First-principles data

TiRuRhZn (F-43m), (110) surface, 8.5 Å film | DFT (PBEsol) | density of states within about 0.2 eV of the Fermi energy: 0.632 states/eV per atom
La6CO5 (C2/m), (010) surface, 5.5 Å film | DFT (PBEsol) | density of states within about 0.2 eV of the Fermi energy: 0.668 states/eV per atom
antifluorite K2IrBr6 | DFT (r2SCAN) | calculated energy band gap: 0.00 eV
Ni1 O2 Pt1, (11-20) surface slab, thickness ≈ 7 Å, indices referred to the ordered cell, Co substituted for the outermost Ni | DFT (PBEsol) | magnetic moment per atom: 0.17 μB/atom
IrPt8 (I4/mmm), (110) surface, 17.6 Å film | HISS | calculated energy band gap: 0.00 eV
Cl2 F1 Rb1 (P4/mmm), V_Cl[0], 32-site supercell | DFT (PBEsol) (remark: doubtful) | calculated widest band gap in the vicinity of the Fermi level: 1.514 eV
Pd2 Si2 Y1, (100) surface slab, around 8 angstroms thick, outermost palladium swapped out for platinum | DFT (r2SCAN) | density of states within about 0.2 eV of the Fermi energy: 0.436 states/eV per atom
Hf3 N1(11-20) surface (P6_322), 8.3 Å thick | optPBE-vdW (remark: doubtful: it includes the strain energy of another functional's geometry) | surface energy per unit area: 2.62 J m-2
Ag1 As1 K1 Rb1 (P2_1/m) | DFT (PBEsol) | mean atomic volume: 30.5 Å³/atom
S4 Sn1 W1 (P-3m1), P_S (site 3 of 4), site fraction 1/24 | DFT (PBEsol) (remark: doubtful) | total spin magnetic moment of the cell: 0.336 μ_B | maximum atom-resolved spin moment: 0.136 μ_B
As1 Ni1 Ti2(010) surface (P2_1/m), 7.1 Å thick | DFT (r2SCAN) | work function φ: 3.73 eV
ordered Si0.5Ge0.3125Sn0.1875 (P3m1) | HISS | calculated HOMO-LUMO gap: 0.190 eV
Co1 Ga1 Pd1 Ti1 (I-4m2) | HISS | density of states within about 0.4 eV of the Fermi energy: 0.136 states/eV per atom
Hf2GaBi3 (P-4m2), neutral Bi vacancy (5-fold site), 24-atom cell | BLYP | density of states within about 0.4 eV of the Fermi energy: 0.496 states/eV per atom
chalcopyrite CuAlS2, Sb_S, site fraction 1/16 | DFT (PBEsol) (remark: doubtful) | total spin magnetic moment of the cell: 0.104 μ_B | maximum atom-resolved spin moment: 0.022 μ_B
Si2 Ti1 W1 (Pmn2_1) | DFT (r2SCAN) | density of states within about 0.2 eV of the Fermi energy: 0.408 states/eV per atom
Ir1 Ru3(100) surface (Imm2), 5.4 Å thick | DFT-LDA | density of states within about 0.2 eV of the Fermi energy: 1.475 states/eV per atom
Ca3 Ge1 S4 (Pmm2), Te_S (next to 2 Ca and 4 Ge), site fraction 1/16 | DFT (PBEsol) | calculated widest band gap in the vicinity of the Fermi level: 1.104 eV | calculated HOMO-LUMO gap: 1.104 eV
Au1 Cu4 U1 (F-43m) | hybrid DFT (HSE06) (remark: not the ground state) | density of states within about 0.4 eV of the Fermi energy: 0.774 states/eV per atom | spin polarization near the Fermi level: 50.11 % | maximum atom-resolved spin moment: 2.061 μ_B
Cu1 Ga2 Hf2(100) surface (P4/mbm), 12.7 Å thick | DFT (PBEsol) | work function φ: 4.03 eV
WC-type ZrTe, Sr_Zr, site fraction 1/18 | DFT (r2SCAN) | lattice parameter a: 3.837 Å | c: 3.892 Å | ⟨d⟩ from the doped site to its 6 NNs: 3.050 Å | atomic volume change ΔΩ/Ω0: 2.254 %
Ti8C6SbAs (P2/m) | PET-MAD-S 1.6 (machine-learned potential) | mean atomic volume: 12.2 Å³/atom
CdHg2Te3 (F222), (110) surface, 9.0 Å film | v2-sregTM | work function φ: 4.26 eV
Mg2HgZn3Te6 (P3m1), neutral Te vacancy (site 3 of 6), 36-atom cell, from the pure elements | hybrid DFT (HSE06) | defect formation energy: 1.45 eV